Calculated properties

MoPt2Se4Te2 (space group C2/m) | rVV10+SOC | density of states within about 0.2 eV of the Fermi level: 0.379 states/eV per atom | largest spin moment on one atom: 1.897 μB | largest orbital moment on one atom, in size: 0.039 μB